Simulation summary

[PET-OMAD-S (machine-learned potential)] CdPb4S5 (I4/mmm), +2% uniaxial deformation along [100]: average volume per atom = 24.9 Å³/atom
[HISS] CrPZr (Pnma): average volume per atom = 15.7 Å³/atom
[SCAN] Al4FeIr2 (P4/mmm): average DOS within approximately ±0.4 eV of the Fermi level = 0.276 states/eV per atom
[rev-vdW-DF2] Nb2Mo2SeTe7 (P3m1): computed bandgap energy = 0.00 eV